First-principles data

| crystal | functional | singlet energy relative to the triplet [eV] |
|---|---|---|
| VV⁰ in 3C-SiC at (+1.5, +1.5, 0)% strain, 2.7% ¹³C and 0.8% ²⁹Si | r²SCAN with broken-symmetry determinants | 0.17 |